Calculated properties

At the DFT (r2SCAN) level, P substituting for S in LiAuS2 (C2/m) (12.5% P) shows a calculated energy of the lowest unoccupied state relative to the highest occupied state of 0.095 eV. At the DD-RSH-CAM level, Ag substituting for Al in ZnAl2O4 spinel (Fd-3m) (1 in 8) shows a calculated energy of the lowest unoccupied state relative to the highest occupied state of 4.126 eV, a total spin magnetic moment of the cell of 2 μB and a highest spin moment of any atom of 0.921 μB. At the optB86b-vdW level, Sb substituting for Cd in Mg2CdZnTe4 (I-42m) (1 in 4) shows a calculated energy of the lowest unoccupied state relative to the highest occupied state of 0.000 eV. According to DFT-LDA, F on the O site (F_{O}) (site 1 of 4) in monoclinic CdSn3O4 (P21/m) (1 of 16 replaced) has a calculated energy of the lowest unoccupied state relative to the highest occupied state of 0.000 eV. According to DFT (PBEsol), Lu substituting for Zr (site 3 of 3) in HfZr3S6Se2 (P2/m) (1 in 6) has a calculated energy of the lowest unoccupied state relative to the highest occupied state of 0.000 eV. At the r2SCAN+D3(BJ) level, Y15AuO24 (R-3) shows a calculated energy of the lowest unoccupied state relative to the highest occupied state of 1.169 eV. According to DFT (PBEsol), rhombohedral ordered In0.5Ga0.5P (R-3m) has a calculated energy of the lowest unoccupied state relative to the highest occupied state of 0.000 eV. According to GFN1-xTB (tight binding), a neutral Ge-on-Si antisite (site 3 of 6) in Si8CGe7 (Cm) (32-atom cell) has a calculated energy of the lowest unoccupied state relative to the highest occupied state of 0.000 eV. At the hybrid DFT (HSE06) level, La on the Ba site (La_{Ba}) in antiperovskite Ba3SnO (Pm-3m) (8.33% La doping) shows a calculated energy of the lowest unoccupied state relative to the highest occupied state of 0.000 eV. At the r2SCAN50 level, BaCuSi2O6 (I4/mmm) shows a calculated energy of the lowest unoccupied state relative to the highest occupied state of 8.487 eV and a highest spin moment of any atom of 0.824 μB. According to DFT-LDA, Ga on the Sn site (Ga_{Sn}) (site 2 of 4) in triclinic ordered Sn0.4Ge0.2Si0.4 (P1) (1 of 12 replaced) has a calculated energy of the lowest unoccupied state relative to the highest occupied state of 0.000 eV and a calculated largest Eg near the Fermi energy of 0.285 eV. At the DFT-LDA level, In on the Ge site (In_{Ge}) (next to 6 Se) in triclinic Sn2Ge2SSe7 (P1) (1 of 4 replaced) shows a calculated energy of the lowest unoccupied state relative to the highest occupied state of 0.000 eV. According to WC, Mn on the Si site (Mn_{Si}) in beta-moly disilicide (1 of 18 replaced) (remark: doubtful: the moment doesn't fit the electron count, so bands are partly filled on this k-mesh) has a calculated energy of the lowest unoccupied state relative to the highest occupied state of 0.000 eV. According to DFT (PBEsol), triclinic PbSnSe2 (P-1) has a calculated energy of the lowest unoccupied state relative to the highest occupied state of 0.000 eV. At the DFT (PBEsol) level, Ag on the Cd site (Ag_{Cd}) in monoclinic MgCdZn2O4 (P2/m) (1 of 4 replaced) shows a calculated energy of the lowest unoccupied state relative to the highest occupied state of 0.000 eV. According to hybrid DFT (HSE06), a neutral Sc vacancy defect (Vac_{Sc}) (13-fold site) in orthorhombic Sc3ZnN (Imma) (30-atom simulation cell) has a calculated energy of the lowest unoccupied state relative to the highest occupied state of 0.000 eV.